Computed values

Formula; Space group; Case; Functional; Electron work function [eV]
TiPt₆Zn; P4/mmm; (113) slab; r²SCAN; 5.12